| formula | symmetry | experimental value | functional | result |
|---|---|---|---|---|
| ThRhSi<sub>3</sub> | I4mm, no. 107 | band gap = 0 eV (tI10, a metal, no gap) | DFT-r2SCAN | theoretical E<sub>g</sub> 0.00 eV |
| TiN electrode on a dielectric bilayer of 1.8 nm HfO<sub>2</sub> and 0.4 nm SiO<sub>2</sub> with 1 scandium, 3 nitrogen and 4 ruthenium atoms in the capping, oxygen and contact planes respectively | - | - | DFT-PBE | ideal work of separation 5.77 J m-2 |